Simulation summary

| formula | system | theory | remark | result |
|---|---|---|---|---|
| the reaction N2H4* → NH2NH* + H* on Ru(0001) precovered with 1.9 (EtCp) per nm² | 1.59 nm² cell | rev-vdW-DF2 | this method missed its lab check on clean surfaces' barriers | activation energy from the adsorbed reactant 0.80 eV; reverse activation energy relative to the separately adsorbed products 1.75 eV |
| Al–Me-amd bond scission in Al(Me-amd)I2* to AlI2* + Me-amd* on the Al/Co-terminated CoAl(110) slab | Me-amd: N,N'-dimethylacetamidinate | RPBE//rev-vdW-DF2 | an adsorbate has partly split; close to its periodic image, so may depend on the cell's size; only an estimate, as no saddle converged; further bonds break past the saddle | activation energy from the adsorbed reactant 3.28 eV |
| the reaction Mo((CH3)3CN)2(N(CH3)2)(NH2)* → Mo((CH3)3CN)2(NH2)* + N(CH3)2* on Mo/N-terminated β-Mo2N(001) | - | r2SCAN+rVV10//rev-vdW-DF2 | the same calculation in rev-vdW-DF2 missed its lab check; the program warned about an electronic state | activation energy from the adsorbed reactant 1.31 eV |
| the reaction Ir(CH2CHCHCH2)(Cp)* → Ir(CH2CHCCH2)(Cp)* + H* on Ir(211) | - | rev-vdW-DF2 | this method missed its lab check; the barrier may be far too high, as the path may not begin at the reactant's lowest pose | activation energy from the adsorbed reactant 0.59 eV; transition-state energy relative to the gas-phase reactant -3.87 eV |
| elementary step cyclo[C(CHCH3)CHCHCHCH]_ads → cyclo[C(CHCH3)CCHCHCH]_ads + H_ads at the Si-terminated NiSi2(111) surface | - | optB88-vdW//rev-vdW-DF2 | the same calculation in rev-vdW-DF2 missed its lab check | activation energy from the adsorbed reactant 1.73 eV; transition-state energy relative to the gas-phase reactant -0.50 eV |
| O-transfer step from adsorbed CH2CH(CH2)O to the Mo(321) surface, CH2CH(CH2)O* → CH2CHCH2* + O* | - | rev-vdW-DF2 | this method missed its lab check | activation energy from the adsorbed reactant 0.19 eV |
| the reaction SiBr2CH3* → CH3* + SiBr2* on Si-terminated C54-TiSi2(111) | - | rev-vdW-DF2 | this method missed its lab check | activation energy from the adsorbed reactant 0.91 eV |
| NH2N(ads) → NHN(ads) + H(ads) on HfN(100) with mixed Hf/N termination | - | optB88-vdW//rev-vdW-DF2 | the same calculation in rev-vdW-DF2 missed its lab check; the program warned about an electronic state | activation energy from the adsorbed reactant 0.73 eV |
| Rh(CH3)F5(ads) → RhF5(ads) + CH3(ads) on Rh(111) | - | optB88-vdW//rev-vdW-DF2 | the same calculation in rev-vdW-DF2 missed its lab check; a much lower path may exist | activation energy from the adsorbed reactant 1.35 eV |
| splitting of chemisorbed AlClF into adsorbed AlF and a chlorine adatom on Al-terminated Al3Ta(110) | - | r2SCAN+rVV10//rev-vdW-DF2 | the same calculation in rev-vdW-DF2 missed its lab check | activation energy from the adsorbed reactant 0.88 eV |
| the reaction AlH2(N(CH3)3)* → AlH2* + N(CH3)3* on Cu(111) | - | r2SCAN+rVV10//rev-vdW-DF2 | the same calculation in rev-vdW-DF2 missed its lab check | activation energy from the adsorbed reactant 0.84 eV |
| TiH(NH2)F(ads) → Ti(NH2)F(ads) + H(ads) on TiN(100) with mixed N/Ti termination | - | r2SCAN+rVV10//rev-vdW-DF2 | the same calculation in rev-vdW-DF2 missed its lab check | activation energy from the adsorbed reactant 1.15 eV |